PBEsol run on trigonal Ba3ZrHf2O9 [P-3m1] finished: bulk modulus = 167 GPa
Stillinger-Weber (force field) run on trigonal Hg6SSe4Te [P3m1] finished: bulk modulus = 51 GPa
PBE run on tetragonal CsPbCl2Br [P4/mmm] finished: bulk modulus = 21 GPa
PBEsol run on hexagonal YGa2 [P6/mmm] finished: bulk modulus = 81 GPa